- fcc Cu Σ9 (114)[1-10] symmetrical tilt grain boundary containing O, GB solute coverage = 0.92 atoms nm⁻²: DFT-PBEsol (remark: the same calculation in r2SCAN missed its lab check; a lower structure may exist) solute segregation energy from its most stable site in bulk Cu to the most favourable segregation site (negative for exothermic segregation) -0.71 eV